First-principles data

formula  space group  case  method  remark  result
ZrBi  P4/nmm  (001) surface, 12.6 Å film  DFT (r2SCAN)  -  work function 4.42 eV
AgZnPO₄  I-4, #82  -  RPA@r2SCAN  doubtful: it includes the strain energy of another functional's geometry  heat of formation -1.81 eV per atom